WNbC2 (R3m, No. 160)
functional: TM
enthalpy of formation: -0.28 eV/atom

LuNa2GaS4 (I-4)
functional: PET-OMat-S (machine-learned potential)
enthalpy of formation: -1.27 eV/atom

MgCdZn2S4 (R3m, No. 160)
functional: r2SCAN
enthalpy of formation: -1.10 eV/atom

NaInZrSe3 (P21/m)
functional: PBEsol
enthalpy of formation: -1.04 eV/atom

Mn4Al3GaGe4 (I4mm, No. 107)
functional: LAK
remark: doubtful: it includes the strain energy of another functional's geometry
enthalpy of formation: -0.04 eV/atom

Tl4As3Bi (P-43m, No. 215)
functional: LAK
enthalpy of formation: 0.17 eV/atom

Hf4PtS6Se4 (P3m1, No. 156)
functional: r2SCAN+D3(BJ)-ATM
enthalpy of formation: -1.50 eV/atom

Zn2TiSnO6 (R3, No. 146)
functional: HSE06
enthalpy of formation: -2.03 eV/atom